DFT results

| crystal | space group | case | method | remark | electron effective mass [m_e] | experiment |
|---|---|---|---|---|---|---|
| WLa$_2$O$_6$ | Ccce | - | DFT-r2SCAN | doubtful | 2.31 | - |
| Sc$_3$BN$_4$ | Pm | - | DFT-PBEsol | - | 0.89 | - |
| AlLuGa$_2$O$_6$ | R3 | ε_[0001] = +1%, uniaxial | DFT-r2SCAN | - | 0.32 | - |
| tetragonal barium titanate | - | same cell size and shape as PbTiO$_3$ | DFT-PBEsol | - | 0.59 | BaTiO3 (P4mm): electron mass = 6.5 m_e (n-type) |
| InCuBr$_4$ | C2/m | at a pressure of 0.5 GPa | PBE+D3(BJ) | - | 0.37 | - |
| LaLuAl2O6 | I-42m | +3.6% uniaxial strain along [001], other dimensions held | DFT-PBE | - | 0.77 | - |
| CSi$_3$O$_8$ | C2/m | - | DFT-PBEsol | - | 0.72 | - |
| NbTaLiNaO$_6$ | C2 | - | DFT-PBE | doubtful | 3.17 | - |
| CaZn3O4 | R3m | - | DFT-PBEsol | - | 0.21 | - |
| Ge2CO6 | C222 | - | DFT-PBE | - | 0.48 | - |
| β-silicon nitride | P6$_3$/m | ε_[1-100] = -2%, uniaxial | DFT-r2SCAN | - | 0.49 | Si3N4 (amorphous): electron mass = 0.5 m_e (film, approximate value) |
| ScAlO3 | R32 | - | DFT-r2SCAN | - | 2.02 | - |
| CO$_2$ (carbon dioxide) | P6$_2$22 | - | DFT-r2SCAN | - | 1.22 | - |
| Nb$_2$Sr$_3$O$_8$ | R-3m | - | DFT-PBEsol | - | 0.43 | - |
| NaSbO$_3$ (sodium antimonate) | R3c | - | DFT (LDA) | - | 0.50 | - |
| SnSi$_2$Ge$_3$ | I-4m2 | - | DFT-r2SCAN | doubtful | 0.22 | - |
| HfSiO$_4$ (hafnium silicate) | C2 | - | DFT-PBE | - | 0.66 | - |
| Cu$_3$Ag$_3$N$_2$ | P-4m2 | ε = +1.5% along [110], all other strain components zero | DFT (LDA) | - | 0.61 | - |
| GeSi$_2$ | P3m1 | - | DFT-PBEsol | - | 0.27 | - |
| LiNa$_3$I$_4$ | P-43m | - | MS2 | - | 0.38 | - |
| CdZnBe$_2$O$_4$ | Pm | ε_[100] = -1%, uniaxial | DFT-PBE | - | 0.31 | - |
| orthorhombic lanthanum dititanate | Cmc2$_1$ | (001) in-plane biaxial strain of +3% | DFT-r2SCAN | - | 1.38 | - |
| cubic spinel zinc indate | - | - | DFT-r2SCAN | - | 0.20 | - |
| Cd$_2$MgO$_3$ | P3m1 | - | LDA+U | doubtful: the gap is so narrow that the bands may be inverted | 0.09 | - |
| Pb3ZrTi2O9 | P4mm | - | PBEsol+U | - | 0.33 | - |
| SnGeSe$_4$ | - | two-dimensional structure, in-plane ε$_{xx}$ = ε$_{yy}$ = +2.4% | DFT (LDA) | doubtful: the gap is so narrow that the bands may be inverted | 0.38 | - |
| SiGe5N8 | Pm | - | TPSS | - | 0.27 | - |
| Al$_4$AsSb$_3$ | Cm | (010) in-plane biaxial strain of +1.5% | DFT-PBEsol | - | 0.10 | - |
| TiVP4O14 | P1 | -1% biaxial strain in the (001) plane | DFT-PBE | doubtful: the gap is so narrow that the bands may be inverted | 5.17 | - |
| GaInTe$_2$ | P-6m2 | - | PBE+D3(BJ) | doubtful: the gap is so narrow that the bands may be inverted | 0.05 | - |
| CaCd2P2 | P-3m1 | at 1.5 GPa | DFT-PBE | - | 0.11 | - |
| Sn$_2$ScKO$_6$ | Amm2 | - | DFT-r2SCAN | - | 0.26 | - |